{"compound": "single H atom bound to the Rh(111) slab already carrying 2.5 C2H5C5H4 fragments per nm²", "system": "supercell area of 1.57 nm²", "method": "optB88-vdW//rev-vdW-DF2", "remark": "the same calculation in rev-vdW-DF2 missed its lab check on clean surfaces", "formation energy with H2(g) as the reference state [eV]": -0.34}
{"compound": "F_O defect in amorphous InGaZnO4", "system": "at an O site originally bonded to Ga at 1.93 Å, Zn at 1.95 Å, Ga at 1.97 Å, Fermi level at the conduction band minimum, against ½F2 and ½O2", "method": "HSE06 (relaxed in HSE06)", "remark": "a learned potential made the glass; not checked against measurements; one site in one model", "E_f (q = +1) [eV]": -1.65}
{"compound": "CH2OH adsorbed on Ru(0001) precovered with 1.3 PhEt per nm²", "system": "1.59 nm² cell, PhEt: ethylbenzene", "method": "optB88-vdW//rev-vdW-DF2", "remark": "the same calculation in rev-vdW-DF2 missed its lab check on clean surfaces", "energy of formation from CH4(g), H2O(g) and H2(g) [eV]": 0.88}
{"compound": "oxygen vacancy near the a-HfO2/a-Al2O3 interface", "system": "distance to interface 2 = 1.7 Å, in a-HfO2, neighbors 1 × Al, 2 × Hf, E_F − E_VBM(a-HfO2) = 0, μ from the O2 molecule", "method": "HSE06", "remark": "one site in one model; includes a wider rearrangement of the stack; the carrier is trapped on other atoms nearby; not converged with the cell's size; not checked against measurements", "E_f (q = +1) [eV]": 1.72}